Calculated properties

ordered Mg0.5Cd0.5CuO2 (R3m) by DFT-HSE06 => magnetic moment per atom 0.25 Bohr magnetons per atom
Sc3Ir2Ag (P4/mmm) by DFT-PBEsol => ΔE_f -0.80 eV per atom